{"compound": "trigonal MgZnPI", "space_group": "P3m1", "system": "(11-20)-oriented surface, d_slab = 8.5 Å", "method": "optB88-vdW", "VBM depth below vacuum [eV]": 5.6}
{"compound": "SnSi3", "space_group": "Fmm2", "system": "(010) surface, 14.4 Å film, hydrogen-capped", "method": "DFT (PBE)", "VBM depth below vacuum [eV]": 4.4}
{"compound": "ZrGeO4", "system": "(001) film, roughly 11 Å in thickness, outermost O sites occupied by S", "method": "DFT (PBEsol)", "VBM depth below vacuum [eV]": 6.0}
{"compound": "rhombohedral AlBN2", "space_group": "R3m", "system": "(11-20)-oriented surface, d_slab = 7.2 Å", "method": "DFT (PBE)", "VBM depth below vacuum [eV]": 4.8}